DFT results

Calculations on Sr on Pb's site in Pb2ZrTiO6 (R3m) (on the 3a site with 9 O neighbours at a mean 2.77 Å) with HSE06 (remark: this charge state isn't settled) yield a shortest Sr–O bond length, q = +4 of 2.56 Å, an off-center displacement of Sr (charge state +4) of 0.23 Å, a shortest Sr–O bond length, q = 0 of 2.63 Å and an off-center displacement of Sr (charge state 0) of 0.17 Å.